With HSE06, we obtain for SrScAlTiO6 (P21, monoclinic) (temperature: 300) a largest eigenvalue of the κl tensor at 300 K (HSE06 + BTE) of 3.70 W/mK, a HSE06-BTE average κ_lat at 300 K with no isotope scattering of 3.50 W/mK, a 4ph share of the total scattering rate of heat-carrying phonons at 300 K (HSE06 phonon BTE) of 8.2 %, a phonon mean-free-path at a normalised accumulated thermal conductivity of 0.5 at 300 K (Peierls–Boltzmann equation, HSE06) of 27.0 nm, a lattice contribution to the a-axis thermal conductivity at 300 K (HSE06 + BTE) of 3.56 W/mK and a lattice contribution to the thermal conductivity along b at 300 K (Boltzmann transport, HSE06 hybrid functional) of 3.70 W/mK.